{"formula": "LaRhPtSi₂", "sg": "P4/nmm, No. 129", "xc": "DFT-PBEsol", "remark": "without LO-TO splitting", "maximum zone-center phonon frequency (no LO-TO splitting) [cm-1]": 368}
{"formula": "BeCP₂", "sg": "I4̄2d, No. 122", "xc": "GW (G0W0 from r2SCAN)", "calculated VBM–CBM gap [eV]": 1.92}
{"formula": "Ba4Zn2PNAs2", "sg": "Pm", "case": "-1% biaxial strain in the (001) plane", "xc": "DFT-r2SCAN", "calculated VBM–CBM gap [eV]": 0.72}
{"formula": "Li2BeSnSe4", "sg": "I-4", "case": "at 0.5 GPa", "xc": "DFT (LDA)", "calculated VBM–CBM gap [eV]": 1.79}